transition-state theory on HSE06-D3(BJ)//r2SCAN+rVV10 with a ωB97M-V cluster correction predicts that the etch step (*Si)SiF3 → *SiF + SiF2(g) (SiF2 leaving; once the site has reacted with 2 F2) on F-Si(110) surface with each top Si atom singly terminated (1.25 nm² cell) (remark: r2SCAN+rVV10 missed its lab check on barriers) has a log10 of the barrier-crossing rate constant in s⁻¹ at 25 °C of -12.3, a log10 of the barrier-crossing rate constant in s⁻¹ at 250 °C of -1.4 and a log10 of the barrier-crossing rate constant in s⁻¹ at 600 °C of 4.4.

transition-state theory on HSE06-D3(BJ)//r2SCAN+rVV10 predicts that the reaction As (second layer) + Si (top layer) → As (top layer) + Si (second layer) (direct exchange between the top two layers; the two bonded atoms swap places directly, with no adatom or vacancy to help) on clean Si(001)-2×1 (2.36 nm² cell) (remark: not checked against measurements; a bare dimer is flat rather than buckled in some state; its electronic state is in doubt) has a log10(k/s⁻¹) at 400 °C of 3.6, a log10(k/s⁻¹) at 600 °C of 5.8, a log10(k/s⁻¹) at 800 °C of 7.2 and a log10(k/s⁻¹) at 1000 °C of 8.1.

transition-state theory on rev-vdW-DF2//r2SCAN+rVV10 predicts that the etch step *RhF + *F → RhF2(g) (the Rh is an adatom, and takes F from the terrace) on Rh(111) with its terrace covered by 1.0 F per nm² (0.99 nm² cell) (remark: not checked against measurements; a higher saddle may lie on the way; its electronic state is in doubt; r2SCAN+rVV10's magnetism here may be an artefact; the products lie above the transition state) has a log10(k/s⁻¹) for barrier crossing at 25 °C of 10.2, a log10(k/s⁻¹) for barrier crossing at 250 °C of 11.2 and a log10(k/s⁻¹) for barrier crossing at 600 °C of 11.8.

transition-state theory on rev-vdW-DF2//r2SCAN+rVV10 predicts that the reaction BH3(g) → BH2* + H* (dissociative adsorption) at the two atoms of one dimer (bare Ge and bare Ge) on clean Ge(001)-2×1, strained by −1.5% in its plane (2.48 nm² cell) (remark: r2SCAN+rVV10 missed its lab check on barriers) has a log10(k/s⁻¹) from the adsorbed state at 300 °C of 11.6, a log10(k/s⁻¹) from the adsorbed state at 400 °C of 11.8 and a log10(k/s⁻¹) from the adsorbed state at 500 °C of 12.0.

transition-state theory on r2SCAN+rVV10 predicts that the reaction PH3(g) → PH2* + H* (dissociative adsorption; PH2 goes to the Ge atom and H to the P atom) at the two atoms of one dimer (bare Ge and bare P) on clean germanium (001) surface with a 2×1 reconstruction (2.56 nm² cell) (remark: this method missed its lab check on barriers; the adsorbed state is at another site) has a log10(k/s⁻¹) from the adsorbed state at 300 °C of 4.2, a log10(k/s⁻¹) from the adsorbed state at 400 °C of 5.4 and a log10(k/s⁻¹) from the adsorbed state at 500 °C of 6.3.

transition-state theory on HSE06-D3(BJ)//r2SCAN+rVV10 gives the etch step (*NH)(*O)2SiF + HF(g) + NH3(g) → (*NH)(*O)SiF2 + *OH + NH3(g) (HF breaking the Si-O back bond, with NH3 as the proton's relay; NH in place of one of the site's O neighbours) on α-cristobalite SiO2(101) with 4.9 single silanols per nm² (1.63 nm² cell) (remark: r2SCAN+rVV10 missed its lab check on barriers; a barrierless path may exist; a lower adsorbed state, with the proton already passed, may exist; the products lie above the transition state; the saddle may be that of another motion) a log10(k/s⁻¹) for barrier crossing from the adsorbed state at 25 °C of -8.0, a log10(k/s⁻¹) for barrier crossing from the adsorbed state at 250 °C of 0.8 and a log10(k/s⁻¹) for barrier crossing from the adsorbed state at 600 °C of 5.5.

transition-state theory on RPBE//r2SCAN+rVV10 gives the reaction O-Hf(C5H5)(NMe2)2* + H2O → O-Hf(C5H5)(NMe2)(OH)* + HNMe2 (co-reactant's ligand exchange; following O-H* + HfCp(NMe2)3 → O-Hf(C5H5)(NMe2)2* + HNMe2; the grafted Hf is bonded to two O of the surface) on hydroxylated m-ZrO₂(1̄11) with 4.5 bridging OH groups per nm² (1.33 nm² cell) (remark: r2SCAN+rVV10 missed its lab check on barriers; a higher saddle may lie on the way; the barrier may be largely the molecule's release from another site) a log10(k/s⁻¹) from the adsorbed state at 400 °C of 4.9.

transition-state theory on HSE06-D3(BJ)//r2SCAN+rVV10 predicts that the reaction O-GaEt2* + H2O → O-GaEt(OH)* + C2H6 (co-reactant's ligand exchange; following O-H* + GaEt3 → O-GaEt2* + C2H6; the grafted Ga is bonded to one O and one OH of the surface) on β-Ga₂O₃(010), hydroxylated, terminal OH 5.8 nm⁻², bridging OH 5.8 nm⁻² (1.37 nm² cell) (remark: r2SCAN+rVV10 missed its lab check on barriers; a higher saddle may lie on the way; a lower path may exist; the barrier may be largely the molecule's release from another site) has a log10(k/s⁻¹) from the adsorbed state at 300 °C of 1.0 and a log10(k/s⁻¹) from the adsorbed state at 400 °C of 2.7.

transition-state theory on rev-vdW-DF2//r2SCAN+rVV10 predicts that the reaction GeH3SiH3(g) + H* → SiH3* + GeH4(g) (exchange with a surface group; the two bonds swap partners) at a surface Ge atom next to Ge on H-saturated Si(001)-(2×1) surface (2.36 nm² cell) (remark: not checked against measurements) has a log10(k/s⁻¹) from the adsorbed state at 800 °C of 4.1.

transition-state theory on rev-vdW-DF2//r2SCAN+rVV10 gives the reaction C (second layer) + Si (top layer) → C (top layer) + Si (second layer) (direct exchange between the top two layers; the two bonded atoms swap places directly, with no adatom or vacancy to help) on Si(001)-(2×1)-Cl surface (2.36 nm² cell) (remark: not checked against measurements) a log10(k/s⁻¹) at 400 °C of -8.8, a log10(k/s⁻¹) at 600 °C of -3.7, a log10(k/s⁻¹) at 800 °C of -0.5 and a log10(k/s⁻¹) at 1000 °C of 1.7.

transition-state theory on RPBE//r2SCAN+rVV10 gives the reaction AlCl3 → AlCl2* + Cl* (dissociative adsorption) on clean Ir(111) (1.02 nm² cell) (remark: r2SCAN+rVV10 missed its lab check on barriers) a log10(k/s⁻¹) from the adsorbed state at 100 °C of 7.3, a log10(k/s⁻¹) from the adsorbed state at 200 °C of 8.5, a log10(k/s⁻¹) from the adsorbed state at 300 °C of 9.3 and a log10(k/s⁻¹) from the adsorbed state at 400 °C of 9.8.

transition-state theory on r2SCAN+rVV10 predicts that the reaction O-H* + InEt3 → O-InEt2* + C2H6 (first ligand exchange) on hydroxylated rutile SnO2(110), with 4.7 terminal OH and 4.7 bridging OH per nm² (1.29 nm² cell) (remark: this method missed its lab check on barriers; a lower path may exist; other bonds change too; sensitive to the slab's thickness) has a log10(k/s⁻¹) from the adsorbed state at 100 °C of 11.8, a log10(k/s⁻¹) from the adsorbed state at 200 °C of 12.0 and a log10(k/s⁻¹) from the adsorbed state at 300 °C of 12.2.

transition-state theory on RPBE//r2SCAN+rVV10 predicts that the etch step *W + *O → WO(g) (the W is an adatom, and takes O from the terrace) on W(110) with its terrace covered by 0.9 O per nm² (1.13 nm² cell) (remark: not checked against measurements; a higher saddle may lie on the way; the products lie above the transition state) has a log10(k/s⁻¹) for barrier crossing at 25 °C of -9.9, a log10(k/s⁻¹) for barrier crossing at 250 °C of -0.2 and a log10(k/s⁻¹) for barrier crossing at 600 °C of 4.9.

transition-state theory on RPBE//r2SCAN+rVV10 gives the reaction O-H* + O-MoO2Cl* → (O)2MoO2* + HCl (later ligand exchange; following O-H* + MoO2Cl2 → O-MoO2Cl* + HCl; the grafted Mo is bonded to two O of the surface) on hydroxylated (1̄11) surface of monoclinic HfO₂, bearing 2.3 terminal and 2.3 bridging OH groups per square nanometre (1.31 nm² cell) (remark: r2SCAN+rVV10 missed its lab check on barriers; a higher saddle may lie on the way; a lower path may exist; the saddle may be that of another motion) a log10(k/s⁻¹) at 100 °C of -27.0, a log10(k/s⁻¹) at 200 °C of -18.4, a log10(k/s⁻¹) at 300 °C of -12.7 and a log10(k/s⁻¹) at 400 °C of -8.7.

transition-state theory on rev-vdW-DF2//r2SCAN+rVV10 predicts that the reaction N-H* + SiI4 → N-SiI3* + HI (first ligand exchange) on β-Si₃N₄(0001) terminated with 6.0 NH₂ and 6.0 NH groups per nm² (1.50 nm² cell) (remark: r2SCAN+rVV10 missed its lab check on barriers; a lower path may exist) has a log10(k/s⁻¹) from the adsorbed state at 300 °C of 2.8 and a log10(k/s⁻¹) from the adsorbed state at 400 °C of 4.1.

transition-state theory on rev-vdW-DF2//r2SCAN+rVV10 predicts that the reaction RuCp2 → C10H9Ru* + H* (dissociative adsorption) on ruthenium (0001) surface with a quarter monolayer of oxygen adsorbed at hcp sites in a (2×2) pattern (1.01 nm² cell) (remark: r2SCAN+rVV10 missed its lab check on barriers) has a log10(k/s⁻¹) from the adsorbed state at 100 °C of 10.4, a log10(k/s⁻¹) from the adsorbed state at 200 °C of 11.1, a log10(k/s⁻¹) from the adsorbed state at 300 °C of 11.5 and a log10(k/s⁻¹) from the adsorbed state at 400 °C of 11.8.

transition-state theory on rev-vdW-DF2//r2SCAN+rVV10 gives the reaction O-H* + O-ZnEt* → (O)2Zn* + C2H6 (later ligand exchange; following O-H* + ZnEt2 → O-ZnEt* + C2H6; the grafted Zn is bonded to one O and one OH of the surface) on hexagonal wurtzite ZnO(0001) surface hydroxylated with 5.6 bridge-bonded OH per nm² (1.08 nm² cell) (remark: r2SCAN+rVV10 missed its lab check on barriers; may be largely strain; the polar slab has an unscreened field) a log10(k/s⁻¹) at 100 °C of -5.3, a log10(k/s⁻¹) at 200 °C of -1.7, a log10(k/s⁻¹) at 300 °C of 0.7 and a log10(k/s⁻¹) at 400 °C of 2.4.

transition-state theory on ωB97M-V//r2SCAN+rVV10 gives the reaction C2H5* + H* → C2H6(g) (recombinative desorption) at two bonded surface atoms (Ga-C2H5 and N-H) on otherwise clean GaN(10-10) (1.32 nm² cell) (remark: r2SCAN+rVV10 missed its lab check on barriers) a log10(k/s⁻¹) at 700 °C of 0.5, a log10(k/s⁻¹) at 900 °C of 2.7 and a log10(k/s⁻¹) at 1100 °C of 4.3.

transition-state theory on r2SCAN+rVV10 predicts that the reaction Bi (adatom) + Ge (top layer) → Bi (top layer) + Ge (adatom) (an adatom's exchange into the top layer) on clean germanium (001) surface with a 2×1 reconstruction (2.56 nm² cell) (remark: not checked against measurements) has a log10(k/s⁻¹) at 300 °C of 5.3, a log10(k/s⁻¹) at 400 °C of 6.4 and a log10(k/s⁻¹) at 500 °C of 7.2.

transition-state theory on HSE06-D3(BJ)//r2SCAN+rVV10 gives the reaction O-H* + (O)2AlMe* → (O)3Al* + CH4 (later ligand exchange; following O-H* + AlMe3 → O-AlMe2* + CH4 and then O-H* + O-AlMe2* → (O)2AlMe* + CH4; the grafted Al is bonded to one Al, two O and one OH of the surface) on hydroxyl-terminated α-Al₂O₃(0001), 15.3 bridging OH per nm² (1.37 nm² cell) (remark: r2SCAN+rVV10 missed its lab check on barriers) a log10(k/s⁻¹) at 100 °C of -14.5, a log10(k/s⁻¹) at 200 °C of -8.9, a log10(k/s⁻¹) at 300 °C of -5.3 and a log10(k/s⁻¹) at 400 °C of -2.7.